A 2D sheet of MoSe2Te2W was studied in Stillinger-Weber (force field), where its energy of mixing from WMoTe4 and WMoSe4 as such sheets equals 26.01 meV/atom.